DFT results

Q: What does r²SCAN+rVV10 give for BaLaYMgPo5 (Cmc2_1, #36)?
A: The density is 7.31 g/cm³, the energy above competing phases is 5 meV/atom and the cohesive energy is 4.15 eV/atom.

Task: estimate the r²SCAN+rVV10 result for the barium cobalt nitride BaCoN (Cmcm, #63).
Answer: density 5.61 g/cm³, cohesive energy 4.55 eV/atom and states at Fermi level 0.28 per eV per atom

Task: estimate the DFT-r2SCAN result for the potassium zinc oxide K4ZnO3 (Cc, #9).
Answer: density 2.88 g/cm³, energy above competing phases 40 meV/atom and cohesive energy 3.02 eV/atom

Q: What does r²SCAN+rVV10 give for CaLuPt intermetallic (Cmcm, #63)?
A: The density is 8.26 g/cm³, the energy above competing phases is 85 meV/atom, the cohesive energy is 5.15 eV/atom and the states at Fermi level is 0.65 per eV per atom.

Q: What does DFT-r2SCAN give for HfZrGe2 (P21/c)?
A: The density is 9.33 g/cm³, the energy above competing phases is 14 meV/atom, the cohesive energy is 5.75 eV/atom and the states at Fermi level is 0.16 per eV per atom.

Q: What does DFT-r2SCAN give for the cobalt rhodium iridium phosphide CoRh3Ir2P3 (Pmmm, #47)?
A: The density is 11.44 g/cm³, the energy above competing phases is 24 meV/atom, the cohesive energy is 5.69 eV/atom and the states at Fermi level is 0.32 per eV per atom.

Task: estimate the DFT-PBE result for LaNiAs (P-6m2).
Answer: density 7.26 g/cm³, energy above competing phases 12 meV/atom, cohesive energy 5.05 eV/atom and states at Fermi level 0.48 per eV per atom

Task: estimate the DFT-HSE06 result for the copper gold scandium oxide Cu4AuSc5O10 (P-1, #2).
Answer: density 5.35 g/cm³ and energy above competing phases 36 meV/atom